Simulation summary

formula & symmetry & functional & remark & result \\
\hline
La4N2Te3 & C2/c & GGA-PBEsol & doubtful & hole mass (harmonic mean over directions) 0.892 m_e \\
PbSb₂SnO₆ & R3, #146 & GGA-PBEsol & - & hole mass (harmonic mean over directions) 1.335 m_e \\
Ba₂Mg₂P₂O & P6₃/mmc, #194 & r²SCAN & - & hole mass (harmonic mean over directions) 0.648 m_e \\
RhPTe & P2₁3, #198 & GGA-PBEsol & - & hole mass (harmonic mean over directions) 0.286 m_e; shear modulus (Hill average) 90.80 GPa; Young's modulus (Hill average) 227.1 GPa; elastic constant C11 315.2 GPa; elastic constant C12 70.01 GPa \\
NaAgO2 & C2/c & r²SCAN & - & hole mass (harmonic mean over directions) 2.555 m_e \\
Ba₄Se₃Te & I4/mmm, #139 & GGA-PBEsol & - & hole mass (harmonic mean over directions) 0.427 m_e; shear modulus (Hill average) 21.27 GPa; Young's modulus (Hill average) 53.70 GPa; elastic constant C11 88.04 GPa; elastic constant C12 11.93 GPa \\
CsZnI₃ & Cmc2₁, #36 & LDA & doubtful & hole mass (harmonic mean over directions) 1.507 m_e \\
Sr₄MgS₅ & I4/mmm, #139 & WC & - & hole mass (harmonic mean over directions) 0.554 m_e \\
LiGaSe₂ & P-4m2, #115 & GGA-PBEsol & doubtful & hole mass (harmonic mean over directions) 0.438 m_e \\
SrPbS₂ & P4/mmm, #123 & MS1 & - & hole mass (harmonic mean over directions) 0.157 m_e \\
RbLiZnSe₂ & I-4m2, #119 & LDA & - & hole mass (harmonic mean over directions) 0.489 m_e \\
FrBiBr6 & R-3 & r²SCAN & doubtful & hole mass (harmonic mean over directions) 2.140 m_e \\
Ba2Ca2O2SeTe & P3m1 & r²SCAN+D3(BJ) & - & hole mass (harmonic mean over directions) 0.898 m_e \\
Rb₃ClBr₂ & P-3m1, #164 & r²SCAN & - & hole mass (harmonic mean over directions) 1.987 m_e \\
Sc₂YGaN₄ & R3m, #160 & r²SCAN & - & hole mass (harmonic mean over directions) 0.671 m_e \\
Rb₂KCu₃Cl₆ & C2/m, #12 & GGA-PBEsol & doubtful & hole mass (harmonic mean over directions) 3.712 m_e \\
BaGaAlSe4 & P4/nbm & optB88-vdW & doubtful & hole mass (harmonic mean over directions) 0.620 m_e \\
Al₂TeS₄ & C2/m, #12 & r²SCAN+D3(BJ)-ATM+SOC & - & hole mass (harmonic mean over directions) 0.999 m_e \\
CaMnSiCO6 & R3 & r²SCAN+rVV10 & doubtful & hole mass (harmonic mean over directions) 5.500 m_e \\
ZnAlAsSe & R3m, #160 & PBEsol+D3(BJ) & - & hole mass (harmonic mean over directions) 0.246 m_e; shear modulus (Hill average) 32.20 GPa; Young's modulus (Hill average) 83.72 GPa; elastic constant C11 120.3 GPa; elastic constant C12 48.86 GPa \\
Ga₂Al₂As₃Sb & C2, #5 & r²SCAN+rVV10 & - & hole mass (harmonic mean over directions) 0.182 m_e \\
YRhTe & F-43m & GGA-PBEsol & - & hole mass (harmonic mean over directions) 0.151 m_e; shear modulus (Hill average) 50.28 GPa; Young's modulus (Hill average) 130.9 GPa; elastic constant C11 183.4 GPa; elastic constant C12 73.41 GPa \\
SrPH & R3m, #160 & PBEsol+D3 & - & hole mass (harmonic mean over directions) 0.284 m_e; shear modulus (Hill average) 25.94 GPa; Young's modulus (Hill average) 64.76 GPa; elastic constant C11 78.73 GPa; elastic constant C12 28.12 GPa \\
Ba₃Lu₄O₉ & R-3, #148 & SCAN+rVV10 & - & hole mass (harmonic mean over directions) 1.410 m_e \\
SrPbN₂ & I-42d, #122 & GLLB-SC & - & hole mass (harmonic mean over directions) 0.917 m_e \\
BaSrV2O7 & C2 & GGA-PBEsol & - & hole mass (harmonic mean over directions) 3.075 m_e; highest zone-centre vibration of the computed cell 896.4 cm⁻¹ \\
K₂AuH & R-3m, #166 & MS1 & - & hole mass (harmonic mean over directions) 1.977 m_e \\
Au₂Al₂STeSe₂ & C2, #5 & r²SCAN & - & hole mass (harmonic mean over directions) 0.680 m_e \\
Cs₂SCl₆ & Fm-3m, #225 & AK13 & - & hole mass (harmonic mean over directions) 4.441 m_e \\
Sc3GaAl2N6 & P-3m1 & r²SCAN & - & hole mass (harmonic mean over directions) 0.668 m_e \\
InGa₂AlSb₄ & R3m, #160 & MGGAC & - & hole mass (harmonic mean over directions) 0.192 m_e \\
Cs₂CuAuCl₆ & I4/mmm, #139 & GGA-PBEsol & - & hole mass (harmonic mean over directions) 0.303 m_e; shear modulus (Hill average) 9.41 GPa; Young's modulus (Hill average) 23.90 GPa; elastic constant C11 34.43 GPa; elastic constant C12 13.34 GPa; elastic constant C13 7.26 GPa \\